First-principles data

Task: estimate the rev-vdW-DF2 result for near-surface diffusion of O away from the bulk in Al/Ni-terminated NiAl(110) (least tightly bound of 7 adsorbed O per cell (10.0 per nm²), returning to its most stable surface site from its most stable site up to 2.15 Å below, with the others kept on the surface) (remark: not checked against measurements; the saddle leads to a state with another adatom moved).
Answer: Ea (overall, without ZPE) 0.93 eV, ZPE correction to the activation energy 0 eV and prefactor of the rate constant at 300 °C 3.7e+12 s⁻¹

Task: estimate the rev-vdW-DF2//r2SCAN+rVV10 result for the reaction O-H* + Hf(NEtMe)4 → O-Hf(NEtMe)3* + HNEtMe (first ligand exchange) on Si(100)-(2×1), with one OH and one H on each dimer, and every OH on the same side of the row (1.18 nm² cell) (remark: r2SCAN+rVV10 missed its lab check on barriers; no saddle was found; the barrier from the intact adsorbed state is unknown).
Answer: overall barrier height, largest energy difference between any state and a later, higher one, counting desorption 0.58 eV